Crystal	System	Theory	Remark	Net Bader charge on the adsorbate [e]	Work function change on adsorption [eV]	Highest harmonic wavenumber of the adsorbate [cm-1]
RuO2 adsorbed on C-precovered Ru(0001) with 3.9 C atoms per nm²	1.02 nm² of surface per periodic cell	rev-vdW-DF2	the search may have missed a lower arrangement of the layer	-0.37	0.30	921